amorphous HfO2 with 6.7 OH per nm², then modified (added HF: 0.8 per nm²), recoil ejection of F from the surface, kick along the outward normal to the F atom, which has 1 F-Hf bond to the surface and lies 0.48 Å below the highest atom, 1.19 nm² cell at 0 K, one trajectory after a recoil of 8.904 eV
functional: r2SCAN molecular dynamics
remark: the fragment may still share charge with the slab where its flight was stopped; a learned potential made the glass
spin moment inside the atomic spheres of the fluorine at 5.79 fs: 0.00 Bohr magnetons
spin moment inside the atomic spheres of the fluorine at 12.06 fs: 0.00 Bohr magnetons
spin moment inside the atomic spheres of the fluorine at 17.75 fs: 0.00 Bohr magnetons
spin moment inside the atomic spheres of the fluorine at 25.09 fs: 0.00 Bohr magnetons
spin moment inside the atomic spheres of the fluorine at 33 fs: 0.00 Bohr magnetons
spin moment inside the atomic spheres of the fluorine at 39.98 fs: 0.00 Bohr magnetons